pseudomorphic silver on aluminum (100) / r²SCAN+rVV10 / biaxial misfit strain (positive if stretched) (against its own fcc (100)) -2.1 %
pseudomorphic V overlayer on clean cubic TaN(100) / r²SCAN+rVV10 / biaxial misfit strain (positive if stretched) (against its own bcc (100)) 4.3 %
pseudomorphic Nb on Pt(100) / r²SCAN+rVV10 / biaxial misfit strain (positive if stretched) (against its own bcc (100)) -15.7 % / biaxial misfit strain (positive if stretched) (against fcc (100) at the same volume per atom) -5.4 %
pseudomorphic vanadium on iron (110) / r²SCAN+rVV10 / biaxial misfit strain (positive if stretched) (against its own bcc (110)) -4.0 %
pseudomorphic nickel on ruthenium (0001) / r²SCAN+rVV10 / biaxial misfit strain (positive if stretched) (against its own fcc (111)) 10.0 %
pseudomorphic Cu on Pd(100) / r²SCAN+rVV10 / biaxial misfit strain (positive if stretched) (against its own fcc (100)) 9.3 % / biaxial misfit strain (positive if stretched) (against bcc (100) at the same volume per atom) -2.7 %
pseudomorphic tantalum on tungsten (110) / r²SCAN+rVV10 / biaxial misfit strain (positive if stretched) (against its own bcc (110)) -4.0 %
pseudomorphic aluminum on rhodium (110) / r²SCAN+rVV10 / biaxial misfit strain (positive if stretched) (against its own fcc (110)) -5.0 %
pseudomorphic Rh on O-terminated TiN(111) (1 ML O at the next N positions) / r²SCAN+rVV10 / biaxial misfit strain (positive if stretched) (against its own fcc (111)) 11.5 %
pseudomorphic iron on platinum (110) / r²SCAN+rVV10 / biaxial misfit strain (positive if stretched) (against fcc (110) at the same volume per atom) 9.1 %
pseudomorphic tantalum on aluminum (100) / r²SCAN+rVV10 / biaxial misfit strain (positive if stretched) (against its own bcc (100)) -14.4 % / biaxial misfit strain (positive if stretched) (against fcc (100) at the same volume per atom) -3.9 %
pseudomorphic gold on rhenium (0001) / r²SCAN+rVV10 / biaxial misfit strain (positive if stretched) (against its own fcc (111)) -5.1 %